First-principles data

CdPbP2 (space group P-4m2) was studied in mTASK, where its density of states within about 0.2 eV of the Fermi energy equals 0.026 states/eV per atom.
ordered In0.4Ga0.6P0.8As0.2 (space group No. 8) was studied in HSE, where its theoretical min. direct gap equals 1.689 eV.
Within optB88-vdW, ordered Cs0.5Na0.5Br (space group No. 129) (+1.5% biaxial strain in the (001) plane) (remark: doubtful) is found to have a hole effective mass (harmonic mean over directions) of 1.425 mₑ.
Within r²SCAN, FeSnPb (space group No. 46) (spins alternating (100) planes) is found to have a net spin moment of 0.00 Bohr magnetons per atom.